Simulation summary

According to r2SCAN meta-GGA, TlPbTeBr (space group R3m) has an E_f of -0.7 eV/atom.

At the PET-OMat-S (machine-learned potential) level, AlSi (space group P21/m, No. 11) shows an E_f of 0.2 eV/atom.

At the r2SCAN meta-GGA level, YSeF (space group P4/nmm, No. 129) shows an E_f of -2.7 eV/atom.

At the DFT (PBEsol) level, TiW2Sb (space group P42/mmc, No. 131) shows an E_f of 0.0 eV/atom.

According to PET-OMAD-S (machine-learned potential), Hf4GeC2P (space group P-6m2, No. 187) has an E_f of -1.1 eV/atom.

At the RPA@r2SCAN level, GeSnO (space group P3m1, No. 156) (remark: doubtful: it includes the strain energy of another functional's geometry) shows an E_f of -0.3 eV/atom.

According to HSE06 hybrid DFT, Ni2Ga2Si (space group P-3m1, No. 164) has an E_f of -0.4 eV/atom.

At the OFR2 level, NaAuGeSe2 (space group P2/c, No. 13) shows an E_f of -0.4 eV/atom.

According to optB88-vdW, Ba2SrSiCl2 (space group Immm) has an E_f of -1.6 eV/atom.

According to DFT (PBEsol), Hg3ZnSe2Te2 (space group R3m, No. 160) has an E_f of -0.2 eV/atom.

According to DFT (PBEsol), Na2La4Ta2S11O (space group P1, No. 1) has an E_f of -1.8 eV/atom.

At the r2SCAN meta-GGA level, In2Si2O7 (space group P21/c) shows an E_f of -2.5 eV/atom.

At the vdW-DF3-opt2 level, ZrHfSn (space group P4/nmm, No. 129) (remark: doubtful: it includes the strain energy of another functional's geometry) shows an E_f of -0.4 eV/atom.

As measured, ZrC (Fm-3m) has a formation enthalpy of -197 kJ/mol, or -1.02 eV/atom (cubic). At the RPA@r2SCAN level, B1 ZrC shows an E_f of -1.0 eV/atom.

According to optB86b-vdW, AgLaSn (space group P4/nmm) has an E_f of -0.6 eV/atom.

At the optB88-vdW level, Nb3Ta4Mo (space group P4/mmm) shows an E_f of 0.0 eV/atom.